Simulation summary

| Crystal | Symmetry | measured | Method | Static dielectric constant |
|---|---|---|---|---|
| BaAg$_2$O$_2$ (barium silver oxide) | I4$_1$/amd, no. 141 | - | DFT (r2SCAN) | 16.7 |
| Al2SeS2 | I41md | - | r2SCAN and r2SCAN+rVV10 | 6.7 |
| NH$_4$FeBr$_3$ | P1, no. 1 | - | r2SCAN+U+rVV10 and HSE06 | 8.5 |
| Cr$_2$UO$_6$ (chromium uranium oxide) | P$\bar{3}$1m, no. 162 | - | r2SCAN+U and HSE06 | 14.8 |
| MnSiO$_3$ | C2/c, no. 15 | MnSiO3 (rhodonite, P-1): static permittivity = 7.1 | r2SCAN+U and HSE06 | 8.4 |
| CaFe2O4-type Co$_2$CaO$_4$ | - | - | r2SCAN+U | 10.3 |
| AgSeO3 | C2/m | - | r2SCAN+rVV10 and HSE06 | 7.8 |
| AuSiF6 | P-1 | - | r2SCAN and HSE06 | 5.5 |
| rock-salt RbBr | - | static permittivity = 5 (rock salt) | r2SCAN and r2SCAN+rVV10 | 4.5 |
| CaBiO2Cl | P21/m | - | DFT (r2SCAN) | 12.8 |
| UBa$_2$Na$_2$O$_2$S$_4$ | P$\bar{1}$, no. 2 | - | DFT (r2SCAN) | 12.8 |
| Li$_2$Si$_2$O$_5$ | Pbcn, no. 60 | - | DFT (r2SCAN) | 5.2 |
| MoW$_2$Te$_2$Se$_4$ | P$\bar{6}$m2, no. 187 | - | r2SCAN and r2SCAN+rVV10 | 13.2 |
| Ba$_2$WN$_3$ (barium tungsten nitride) | P$\bar{1}$, no. 2 | - | DFT (r2SCAN) | 17.8 |
| manganese(II) dicyanamide | Pnnm, no. 58 | - | r2SCAN and HSE06 | 4.7 |
| La3ScO6 | R-3 | - | DFT (r2SCAN) | 18.2 |
| Ba$_2$SrAl$_2$P$_4$ (barium strontium aluminum phosphide) | C2/m, no. 12 | - | r2SCAN and r2SCAN+rVV10 | 16.0 |
| CrLaTeO$_6$ | P$\bar{3}$1c, no. 163 | - | r2SCAN+U and HSE06 | 13.5 |
| AgBiO$_2$ (silver bismuth oxide) | P2$_1$/m, no. 11 | - | r2SCAN and r2SCAN+rVV10 | 18.4 |
| CdI2-type VI$_2$ | - | - | r2SCAN+U+rVV10 and HSE06 | 5.3 |
| NaMgF3 | Pnma | - | DFT (r2SCAN) | 6.8 |
| NaAl(AsO4)F | C2/c | - | DFT (r2SCAN) | 7.2 |
| BaIn$_2$Te$_4$ (barium indium telluride) | Cccm, no. 66 | - | r2SCAN and r2SCAN+rVV10 | 11.3 |
| Ta3W(PO4)6 | R3 | - | r2SCAN+U and HSE06 | 9.0 |